Simulation summary

With r2SCAN meta-GGA, we obtain for ScRuRhAl (Pmmm) a DOS at E_F of 0.38 per eV per atom.
Calculations on Al2Pd13 (P-1, No. 2) with r2SCAN meta-GGA yield a DOS at E_F of 1.06 per eV per atom.
With r2SCAN meta-GGA, we obtain for Zn2Pd2Ca (I4/mmm, No. 139) a DOS at E_F of 0.32 per eV per atom.
With r2SCAN meta-GGA, we obtain for Ni9La2Ca (R3m, No. 160) a DOS at E_F of 0.64 per eV per atom.
With r2SCAN meta-GGA, we obtain for PdNi3Zr4 (Pmm2, No. 25) a DOS at E_F of 0.51 per eV per atom.
With r2SCAN+rVV10, we obtain for La4PtAsTe2 (P2/m) a DOS at E_F of 0.75 per eV per atom.
With r2SCAN meta-GGA, we obtain for BaPd2Au3 (P6/mmm) a DOS at E_F of 0.26 per eV per atom.
Calculations on AlCo2ZrSc (Imm2, No. 44) with r2SCAN meta-GGA yield a DOS at E_F of 0.53 per eV per atom.
Calculations on Al2NiY (Pnma, No. 62) with r2SCAN meta-GGA yield a DOS at E_F of 0.37 per eV per atom.
Calculations on Ti2CAs (P63/mmc, No. 194) with r2SCAN meta-GGA yield a DOS at E_F of 0.64 per eV per atom.
Calculations on Au3Sn2Bi2 (C2/m) with r2SCAN+rVV10 yield a DOS at E_F of 0.39 per eV per atom.
Calculations on ZrTi2Al (Amm2) with r2SCAN meta-GGA yield a DOS at E_F of 0.55 per eV per atom.
With r2SCAN meta-GGA, we obtain for Al2Fe3Cr (Cmmm, No. 65) a DOS at E_F of 0.62 per eV per atom.
With r2SCAN+rVV10, we obtain for In3MgY3Te8 (R-3m, No. 166) a DOS at E_F of 0.45 per eV per atom.
Calculations on WNb2Ta (P4/mmm, No. 123) with r2SCAN meta-GGA yield a DOS at E_F of 1.08 per eV per atom.
With r2SCAN meta-GGA, we obtain for In2Pt2Pd (C2/c, No. 15) a DOS at E_F of 0.33 per eV per atom.
With r2SCAN meta-GGA, we obtain for Ag3RhY4 (P4/mmm, No. 123) a DOS at E_F of 0.65 per eV per atom.
With r2SCAN meta-GGA, we obtain for Mn10MgN8 (C2/m, No. 12) a DOS at E_F of 0.35 per eV per atom.
Calculations on PtMn2N (Pmmn, No. 59) with r2SCAN meta-GGA yield a DOS at E_F of 0.30 per eV per atom.
Calculations on AgPt2Y5 (I4/mcm, No. 140) with r2SCAN meta-GGA yield a DOS at E_F of 0.87 per eV per atom.
With r2SCAN meta-GGA, we obtain for Sn2Pd2La (I4/mmm, No. 139) a DOS at E_F of 0.51 per eV per atom.
Calculations on Sc5GeSb2 (Pnma, No. 62) with r2SCAN meta-GGA yield a DOS at E_F of 0.76 per eV per atom.
Calculations on InFeMn7Nb3 (P3m1, No. 156) with r2SCAN meta-GGA yield a DOS at E_F of 0.79 per eV per atom.
With r2SCAN meta-GGA, we obtain for Pt6RhNi2 (C2/m, No. 12) a DOS at E_F of 0.72 per eV per atom.
Calculations on In7Au2Ba3 (R-3m, No. 166) with r2SCAN meta-GGA yield a DOS at E_F of 0.50 per eV per atom.
Calculations on NiFeP6 (C2/m, No. 12) with r2SCAN meta-GGA yield a DOS at E_F of 0.039 per eV per atom.
Calculations on La4RhSn (C2/c) with r2SCAN meta-GGA yield a DOS at E_F of 0.79 per eV per atom.
Calculations on Al3Ga8Mg3 (Immm, No. 71) with r2SCAN meta-GGA yield a DOS at E_F of 0.35 per eV per atom.
With r2SCAN meta-GGA, we obtain for Al2Pt4Ni3 (C2/m, No. 12) a DOS at E_F of 0.68 per eV per atom.
Calculations on Sn2Ga3Ni5 (Cmcm, No. 63) with r2SCAN meta-GGA yield a DOS at E_F of 0.39 per eV per atom.
Calculations on AlMn2Hf2 (P4/mbm, No. 127) with r2SCAN meta-GGA yield a DOS at E_F of 0.63 per eV per atom.
Calculations on Sc6Pd5Al (Cmmm) with r2SCAN meta-GGA yield a DOS at E_F of 0.64 per eV per atom.